Simulation summary

At the AM05 level, a tetragonal MgTl2SiSe4(100) slab (space group No. 121) (11.9 Å thick film) shows a conduction band minimum below the vacuum level of 4.81 eV. At the HSE06+D3 level, an atomically thin sheet of monoclinic AsSeCl (space group No. 12) (2L) shows a conduction band minimum below the vacuum level of 4.69 eV. According to rVV10, a sheet of In3GaSe3S (space group Pmc21) (2 layers) has a conduction band minimum below the vacuum level of 4.99 eV. At the optB88-vdW level, a sheet of Hf2TiSnS8 (space group C2/m) (2 layers) shows a conduction band minimum below the vacuum level of 6.20 eV. At the HSEsol level, an atomically thin sheet of rhombohedral Po3Bi2 (space group No. 166) (3L) shows a conduction band minimum below the vacuum level of 4.71 eV. At the HISS+SOC level, a tetragonal LaAgO(100) slab (space group No. 129) (10.0 Å thick film) shows a conduction band minimum below the vacuum level of 2.19 eV. According to vdW-DF-cx, a monoclinic CaMnF6(100) slab (space group No. 12) (11.7 Å thick film) has a conduction band minimum below the vacuum level of 5.67 eV. According to r2SCAN meta-GGA, a tetragonal FrCdP(100) slab (space group No. 129) (11.2 Å thick film) has a conduction band minimum below the vacuum level of 2.46 eV. At the r2SCAN meta-GGA level, an orthorhombic Fr2TeS2(110) slab (space group No. 36) (12.8 Å thick film) shows a conduction band minimum below the vacuum level of 1.88 eV. At the WC level, a monoclinic alumina(010) slab (space group No. 14) (12.0 Å thick film) shows a conduction band minimum below the vacuum level of 4.04 eV. When Al2O3 (amorphous) is measured, the electron affinity is 3 eV. According to HLE16, an atomically thin sheet of In4S2Se3Te (remark: doubtful) has a conduction band minimum below the vacuum level of 6.52 eV. At the MVS level, a tetragonal Sn4GeSe5(110) slab (space group No. 79) (13.1 Å thick film) shows a conduction band minimum below the vacuum level of 3.49 eV. According to GGA-PBEsol, the (100) surface of SrAg2Te2 (space group I4/mmm) (4.2 Å film) has a conduction band minimum below the vacuum level of 3.47 eV. According to r2SCAN+rVV10, an atomically thin sheet of triclinic NiV2F12 (space group No. 2) (2L) has a conduction band minimum below the vacuum level of 6.95 eV. According to DFT-LDA, an orthorhombic HCdOF(010) slab (space group No. 31) (11.0 Å thick film) has a conduction band minimum below the vacuum level of 5.16 eV. According to GGA-PBEsol, a trigonal InAl3P2Sb2(11-20) slab (space group No. 156) (6.3 Å thick film) has a conduction band minimum below the vacuum level of 4.55 eV.